1. MgNi3P2 [Amm2]: r2SCAN meta-GGA energy of formation -0.56 eV/atom
2. Cu4Ti3O8 [R-3m]: r2SCAN meta-GGA energy of formation -2.10 eV/atom